Calculations on Cs2Tl2MnCl6 (space group C2/m) with r2SCAN+U+rVV10 shifted to the HSE06 gap yield an absorption threshold for vertical transitions at α = 1 μm⁻¹ of 4.45 eV, a calculated blueshift of the absorption onset from the bandgap of 0.28 eV, an absorption threshold for vertical transitions at α = 10 μm⁻¹ of 5.16 eV, an optical absorption coefficient for vertical transitions at a wavelength of 589 nm of 0.00 per μm and an ideal PCE at 0.5 μm absorber thickness (direct transitions only) of 0.0 %. Calculations on Ag4Ga (space group Fdd2) with r²SCAN yield a plasma frequency of 6.19 eV, an rms Fermi velocity ⟨v_F²⟩^(1/2) of 10.2 ×10⁵ m/s, a product of electrical resistivity ρ and carrier mean free path λ of 13.8 ×10⁻¹⁶ Ω m², a lowest free-carrier plasma energy of 5.82 eV, a highest plasma frequency ω_p in any direction of 6.43 eV and a best-axis ρλ of 12.7 ×10⁻¹⁶ Ω m². Calculations on C13H11NO3S (space group P-1) with r2SCAN+rVV10 yield an electron effective mass m_e* at 4° from a of 20 m₀. Calculations on Co₂TaTe₆ (space group C2/m, monoclinic) with r2SCAN+rVV10 yield an avg. Im ε_inter for λ from 800 to 2500 nm of 21.